amorphous phase of In-Ga-Zn-O with 2:1:1 cation stoichiometry, In atom (bonded to 6 O; 3.84 Å from the defect) at an O vacancy with one H 2.6 Å away (charge -1; as H on metal; the missing O was bonded to 3 In; the metals nearest to the vacant site are In at 1.7 Å, In at 1.8 Å, In at 2.3 Å, In at 3.1 Å and Ga at 3.4 Å) by LAK on r2SCAN geometries (remark: such values missed their lab check, which had only other elements; a learned potential made the glass; it may ionize in a larger cell; metals trap two of the electrons, and in HSE06 such forms are almost never as stable as charge +1) -> nuclear quadrupole interaction constant C_Q(¹¹⁵In) 118 MHz
In<sub>2</sub>O<sub>3</sub> in the amorphous phase, In atom (bonded to 6 O; 2.73 Å from the defect) (the lower in coupling of 2 such) at interstitial H (charge -1; as a hydroxyl; nearest metals In at 2.6 Å, In at 2.7 Å, In at 2.7 Å, In at 2.7 Å and In at 2.9 Å) by r²SCAN (remark: such values missed their lab check, which had only other elements; a learned potential made the glass; it may ionize in a larger cell; metals trap two of the electrons, and in HSE06 such forms are almost never as stable as charge +1) -> nuclear quadrupole interaction constant C_Q(¹¹⁵In) 132 MHz, asymmetry parameter of the nuclear quadrupole interaction 0.73
amorphous phase of In-Ga-Zn-O with 3:1:1 cation stoichiometry, In atom (bonded to 5 O at 2.08 to 2.27 Å), melt-quench model no. 5, without defects by HSE06 on r2SCAN geometries (remark: such values missed their lab check, which had only other elements; a learned potential made the glass) -> nuclear quadrupole interaction constant C_Q(¹¹⁵In) -203 MHz
amorphous In-Ga-Zn oxide (In:Ga:Zn = 1:1:2), In atom (bonded to 6 O; 3.23 Å from the defect) at an O vacancy with one H 2.1 Å away (charge -1; as H on metal; the missing O was bonded to 1 Ga and 3 Zn; the metals nearest to the vacant site are Ga at 1.5 Å, Zn at 1.7 Å, Zn at 1.8 Å, Zn at 2.0 Å and Zn at 3.3 Å) by r²SCAN (remark: such values missed their lab check, which had only other elements; a learned potential made the glass; it may ionize in a larger cell; metals trap two of the electrons, and in HSE06 such forms are almost never as stable as charge +1) -> nuclear quadrupole interaction constant C_Q(¹¹⁵In) 127 MHz, asymmetry parameter of the nuclear quadrupole interaction 0.84
amorphous phase of In-Ga-Zn-O with 3:2:1 cation stoichiometry, In atom (bonded to 6 O; to 5 O without the defect; 3.43 Å from the defect) at interstitial H (charge -1; as H on metal; nearest metals Zn at 1.6 Å, In at 1.9 Å, In at 2.8 Å, Ga at 3.1 Å and In at 3.4 Å) by HSE06 on r2SCAN geometries (remark: such values missed their lab check, which had only other elements; a learned potential made the glass; usually not the lowest form at this charge; includes a lasting rearrangement of the glass) -> nuclear quadrupole interaction constant C_Q(¹¹⁵In) -163 MHz
In-Ga-O in the amorphous phase (In:Ga at. ratio 1:1), In atom (bonded to 5 O; to 6 O without the defect; 3.68 Å from the defect) at interstitial H (charge -1; as a hydroxyl; nearest metals In at 2.4 Å, Ga at 2.4 Å, Ga at 2.5 Å, Ga at 2.8 Å and Ga at 3.1 Å) by LAK on r2SCAN geometries (remark: such values missed their lab check, which had only other elements; a learned potential made the glass; it may ionize in a larger cell; metals trap two of the electrons, and in HSE06 such forms are almost never as stable as charge +1) -> nuclear quadrupole interaction constant C_Q(¹¹⁵In) -246 MHz
In-Zn-O in the amorphous phase (In:Zn at. ratio 5:1), In atom (with a share of the trapped electrons; neighbours O at 2.16, 2.26, 2.26 and 2.37 Å; H at 2.21 Å; nearest metal In at 2.77 Å; 1.86 Å from the defect) at an O vacancy holding one H (charge -1; as H on metal; the missing O was bonded to 4 In; nearest metals In at 1.9 Å, In at 2.0 Å, In at 2.3 Å, In at 2.9 Å and Zn at 3.7 Å) by r²SCAN (remark: such values missed their lab check, which had only other elements; a learned potential made the glass; it may ionize in a larger cell; metals trap two of the electrons, and in HSE06 such forms are almost never as stable as charge +1) -> nuclear quadrupole interaction constant C_Q(¹¹⁵In) -292 MHz, asymmetry parameter of the nuclear quadrupole interaction 0.30
amorphous phase of In-Ga-Zn-O with 2:1:3 cation stoichiometry, In atom (bonded to 6 O; 2.80 Å from the defect) at interstitial H (charge -1; as a hydroxyl; nearest metals Zn at 2.5 Å, Zn at 2.6 Å, In at 2.8 Å, Ga at 3.0 Å and In at 3.2 Å) by LAK on r2SCAN geometries (remark: such values missed their lab check, which had only other elements; a learned potential made the glass; it may ionize in a larger cell; metals trap two of the electrons, and in HSE06 such forms are almost never as stable as charge +1; includes a lasting rearrangement of the glass; the sign means little, as η is near 1) -> nuclear quadrupole interaction constant C_Q(¹¹⁵In) -195 MHz
In-Zn-O in the amorphous phase (In:Zn at. ratio 1:2), In atom (bonded to 5 O at 2.09 to 2.13 Å), melt-quench model no. 3, without defects by HSE06 on r2SCAN geometries (remark: such values missed their lab check, which had only other elements; a learned potential made the glass) -> nuclear quadrupole interaction constant C_Q(¹¹⁵In) 278 MHz
In-Ga-O in the amorphous phase (In:Ga at. ratio 3:1), In atom (neighbours O at 2.05, 2.10, 2.11, 2.12 and 2.32 Å; nearest metal In at 3.08 Å; 2.45 Å from the defect) at an O vacancy (charge +2; the missing O was bonded to 2 In and 1 Ga; nearest metals Ga at 2.3 Å, In at 2.5 Å, In at 2.5 Å, Ga at 2.6 Å and In at 2.9 Å) by HSE06 on r2SCAN geometries (remark: such values missed their lab check, which had only other elements; a learned potential made the glass) -> nuclear quadrupole interaction constant C_Q(¹¹⁵In) 370 MHz, asymmetry parameter of the nuclear quadrupole interaction 0.67
In-Zn-O in the amorphous phase (In:Zn at. ratio 1:1), In atom (bonded to 5 O at 2.06 to 2.31 Å), melt-quench model no. 5, without defects by HSE06 on r2SCAN geometries (remark: such values missed their lab check, which had only other elements; a learned potential made the glass; the sign means little, as η is near 1) -> nuclear quadrupole interaction constant C_Q(¹¹⁵In) 151 MHz
In-Zn-O in the amorphous phase (In:Zn at. ratio 1:5), In atom (bonded to 5 O; 2.49 Å from the defect) at an O vacancy holding one H (charge -1; as H on metal; the missing O was bonded to 2 In and 2 Zn; nearest metals Zn at 1.8 Å, Zn at 2.0 Å, In at 2.3 Å, In at 2.7 Å and Zn at 3.4 Å) by LAK on r2SCAN geometries (remark: such values missed their lab check, which had only other elements; a learned potential made the glass; it may ionize in a larger cell; metals trap two of the electrons, and in HSE06 such forms are almost never as stable as charge +1) -> nuclear quadrupole interaction constant C_Q(¹¹⁵In) 290 MHz
In-Ga-O in the amorphous phase (In:Ga at. ratio 1:2), In atom (bonded to 5 O at 2.06 to 2.32 Å), melt-quench model no. 3, without defects by HSE06 on r2SCAN geometries (remark: such values missed their lab check, which had only other elements; a learned potential made the glass) -> nuclear quadrupole interaction constant C_Q(¹¹⁵In) -137 MHz
amorphous phase of In-Ga-Zn-O with 1:3:2 cation stoichiometry, In atom (bonded to 6 O; 3.35 Å from the defect) at an O vacancy holding two H (charge 0; as two H on metals; the missing O was bonded to 2 Ga and 2 Zn; nearest metals Zn at 1.9 Å, Ga at 2.0 Å, Ga at 2.1 Å, Zn at 2.4 Å and Zn at 3.4 Å) by HSE06 on r2SCAN geometries (remark: such values missed their lab check, which had only other elements; a learned potential made the glass) -> nuclear quadrupole interaction constant C_Q(¹¹⁵In) 235 MHz
In-Ga-O in the amorphous phase (In:Ga at. ratio 2:1), In atom (bonded to 7 O; 3.61 Å from the defect) at interstitial H (charge -1; as H on metal; nearest metals Ga at 1.7 Å, In at 2.2 Å, In at 2.8 Å, Ga at 2.9 Å and Ga at 3.1 Å) by HSE06 on r2SCAN geometries (remark: such values missed their lab check, which had only other elements; a learned potential made the glass; the structure isn't a minimum in HSE06; usually not the lowest form at this charge) -> nuclear quadrupole interaction constant C_Q(¹¹⁵In) -247 MHz
amorphous phase of In-Ga-Zn-O with 10:1:1 cation stoichiometry, In atom (bonded to 5 O; to 6 O without the defect; 3.40 Å from the defect) at interstitial H (charge -1; as H on metal; nearest metals In at 1.8 Å, In at 2.6 Å, In at 2.9 Å, In at 3.0 Å and In at 3.1 Å) by HSE06 on r2SCAN geometries (remark: such values missed their lab check, which had only other elements; a learned potential made the glass; the structure isn't a minimum in HSE06; usually not the lowest form at this charge) -> nuclear quadrupole interaction constant C_Q(¹¹⁵In) -211 MHz